Na₂TlAsCl₆ [R3, rhombohedral] by r2SCAN+rVV10 → E_hull 68 meV/atom, E_coh per atom 2.96 eV/atom, crystal density 3.37 g/cc, formation energy E_f calculated with spin–orbit coupling (SOC) -1.382 eV/atom
Cs₂PbBr₂F₂ [I4/mmm, tetragonal] by r2SCAN+rVV10 shifted to the HSE06 gap → refractive index at 589 nm (E ⊥ c) 1.78, c-axis refractive index at 589 nm 1.97